Computed values

When an unsupported (112) nanosheet comprising 8 cationic layers of t-Hf₀.₅Zr₀.₅O₂ (P42/nmc) (indexing cell: 3.6 × 3.6 × 5.2 Å, cation order: alternating Hf/Zr planes, HF coverage: 1 per 37 Å² cell on each face) is calculated with one-shot HSE06 on r²SCAN+rVV10 orbitals and geometries (remark: not checked against measurements; it may have no barrier to the lower form; only metastable), the γ_surf (mean of both faces, relative to the crystal and free HF at 0 K) is 0.34 J/m^2 and the energy measured from the monoclinic (P21/c) bulk and a reservoir of free HF at 0 K is 224.2 meV per cation.